| compound | space group | case | theory | remark | result | experiment |
|---|---|---|---|---|---|---|
| Zn2V2Se3S3 | Pm | - | MACE-MPA-0 (machine-learned potential) | - | energy of formation -0.6 eV/atom | - |
| hexagonal LiVTe2 | P63/mmc | - | r2SCAN meta-GGA | - | elastic Debye temperature 281.9 K | - |
| tetragonal lithium nickel oxide | I41/amd | - | r2SCAN meta-GGA | - | density 5.092 g/cm³; mean distance to the nearest neighbour 1.901 Å; lattice constant a 3.965 Å; lattice constant c 8.102 Å; mean distance from the Ni site to its 6 nearest neighbours 1.949 Å | LiNiO2 (R-3m): density = 4.78 g/cm³ |
| hexagonal HfSe | P63/mmc | - | r2SCAN meta-GGA | - | energy of formation -1.2 eV/atom | - |
| tetragonal Sc3Cu4 | I4/mmm | - | DFT (PBEsol) | - | bulk modulus 92 GPa | - |
| triclinic Au2InAlSSe3 | P1 | - | PET-OMAD-S (machine-learned potential) | without LO-TO splitting | top optical phonon 390 cm-1 | - |
| Ge2Sn2SeTe3 | C2/m | - | r2SCAN meta-GGA | - | volume 28 Å³/atom | - |
| Ti4CoCu | P4/mmm | - | PBEsol+DMFT | - | largest lasting moment of a d shell in the paramagnet 0.301 μB; largest instantaneous moment of a d shell 1.675 μB; mass enhancement of the quasiparticles 1.322 | - |
| tetragonal SrAu3Ga | P4/nmm | - | HSE06 hybrid DFT | - | volume 23 Å³/atom | - |
| trigonal CaLaPd2As2 | P-3m1 | -1.5% biaxial strain in the (0001) plane | WC | - | density of states within about 0.2 eV of the Fermi level 0.253 states/eV per atom | - |
| rutile lead dioxide | - | +3% biaxial strain in the (001) plane, other dimensions held | SCAN+rVV10 | - | energy relative to the unstrained cell 17.28 meV/atom; mean in-plane stress, positive in tension 6.887 GPa | - |
| orthorhombic Ta3WAl12 | Immm | +3% biaxial strain in the (001) plane, other dimensions held | r2SCAN meta-GGA | - | density of states within about 0.4 eV of the Fermi level 0.276 states/eV per atom; energy relative to the unstrained cell 30.79 meV/atom; mean in-plane stress, positive in tension 9.926 GPa | - |
| LiZrRhGe | F-43m | - | PET-OMAD-S (machine-learned potential) | - | shear modulus (Hill average) 55.81 GPa; Young's modulus (Hill average) 147.8 GPa; elastic constant C11 179.8 GPa; elastic constant C12 120.6 GPa; elastic constant C44 85.25 GPa; Poisson's ratio (Hill average) 0.324 | - |
| tetragonal SmBi2O4Cl | P4/mmm | - | HSE06 hybrid DFT | - | density of states within about 0.2 eV of the Fermi level 0.295 states/eV per atom; spin polarisation near the Fermi level 100 %; largest spin moment on one atom 4.978 μB | - |
| orthorhombic RuCoNi2 | Imm2 | - | r2SCAN meta-GGA | - | density of states within about 0.2 eV of the Fermi level 0.884 states/eV per atom; mean Fermi velocity 3.050 10⁵ m/s; spin polarisation near the Fermi level -53.10 %; largest spin moment on one atom 1.914 μB | - |
| orthorhombic Ti2H3Br3 | Amm2 | - | PBEsol+DMFT | - | largest lasting moment of a d shell in the paramagnet 0.451 μB; largest instantaneous moment of a d shell 1.510 μB; mass enhancement of the quasiparticles 1.584 | - |